DFT results

formula; symmetry; case; theory; remark; result
Mg₆SSe₅; P31m; -; GGA-PBEsol; -; effective mass of electrons 0.20 mₑ
ordered CdS₀.₂Te₀.₈; Cm; Tl substitutional on Cd (Tl_Cd) (site 1 of 5), 1 of 15 replaced; r²SCAN; doubtful; substitution energy 1.40 eV
Pb₃Sn₂S₃Se₂; Cm; As substitutional on Se (As_Se) (next to 6 Pb), 1 of 6 replaced; r²SCAN; -; ⟨dNN⟩ (dopant site, 6-fold coordination) 2.971 Å
Bi3InS6; Cm; Sb substituting for Bi (site 3 of 3), 1 in 9; rVV10; -; substitution energy 0.28 eV
Sc3MnS4; Pm-3m; -; HSE; -; net magnetic moment μ 0.44 μ_B/atom
Mg₉AlPd₄Cu₂; P1; far configuration; LDA; doubtful: it includes the strain energy of another functional's geometry; pair binding energy (negative = bound) 0.091 eV
Ga₂SiO₅; Cmcm; -; r²SCAN+D4; -; effective mass of electrons 0.35 mₑ
Fe₂Co₅Si; Pbam; -; r²SCAN; -; "a-axis lattice constant 4.818 Å; cell parameter along the b axis 9.435 Å; cell length c 3.867 Å"
ZrNbNiP; P2₁/m; (010)-oriented surface, d_slab = 5.3 Å; TM; -; electronic density of states near the Fermi level (within about 0.2 eV) 0.989 states/eV per atom
tetragonal PbTiO₃; -; Sc substitutional on Pb (Sc_Pb), 1 of 8 replaced; r²SCAN; -; "net spin magnetization integrated over the cell 1 Bohr magnetons; maximum atom-resolved spin moment 0.157 Bohr magnetons"
Pt2InS3; P-3m1; Cd substituting for In, 25% Cd; rSCAN; -; electronic density of states near the Fermi level (within about 0.4 eV) 0.233 states/eV per atom
Y₃PS₂; P3̄m1; (112̄0)-oriented surface, d_slab = 5.8 Å; SevenNet-l3i5 (machine-learned potential); -; specific surface energy 1.07 J m-2
ZrTa₂Ir₂Ga₂; R3̄m; neutral Ir vacancy defect (Vac_Ir), supercell size: 28 atoms; r²SCAN+SOC; -; electronic density of states near the Fermi level (within about 0.4 eV) 0.484 states/eV per atom
LaY₅As₆; C2/m; neutral interstitial As (Asᵢ), supercell size: 36 atoms; HISS; -; electronic density of states near the Fermi level (within about 0.4 eV) 0.102 states/eV per atom
KNbO₃; P4mm; Ru substitutional on Nb (Ru_Nb), 1 of 8 replaced; r²SCAN; -; "a-axis lattice constant 3.967 Å; cell length c 4.067 Å; ⟨dNN⟩ (dopant site, 6-fold coordination) 1.972 Å; ΔV/V (per-atom volumes) -1.373 %"
AgInBi; F4̄3m; -; r²SCAN+SOC; -; heat of formation 0.05 eV atom⁻¹